We ran DFT-HSE06 on the (100) surface of V7Ru (I4/mmm) (8.4 Å film) and found that its theoretical band gap is 0.0 eV.

We ran r²SCAN+SOC on tetragonal Ta4NbW (No. 123) and found that its theoretical band gap is 0.0 eV.

We ran DFT-PBEsol on hexagonal MnPtAl (No. 194) and found that its theoretical band gap is 0.0 eV.

We ran WC on monoclinic Ti10PdPt (No. 12) and found that its theoretical band gap is 0.0 eV.